Compound, Functional, Remark, Result
interstitial H in amorphous In-Si-Zn oxide (In:Si:Zn = 3:1:2), r²SCAN, a learned potential made the glass; not checked against measurements; the RPA puts such levels lower in energy, "sample-to-sample standard deviation of the transition level ε(+1/-1) between the lowest-energy sites of the respective charge states, with only the hydride counted at q = -1 0.14 eV"
H in an interstitial position in amorphous In-Ga-Sn-Zn oxide (In:Ga:Sn:Zn = 2:1:1:2), HSE, "a learned potential made the glass; not checked against measurements; the RPA puts such levels lower in energy; some of its traps are shallow in r2SCAN, and may ionise in a larger cell", "inter-sample standard deviation of the +1/-1 thermodynamic charge transition level, between the lowest-energy sites of each charge state 0.22 eV"
interstitial hydrogen in amorphous indium aluminum zinc oxide (In:Al:Zn = 3:1:2), HISS, a learned potential made the glass; not checked against measurements, "sample-to-sample standard deviation of the transition level ε(+1/-1) between the lowest-energy sites of the respective charge states, with only the hydride counted at q = -1 0.09 eV"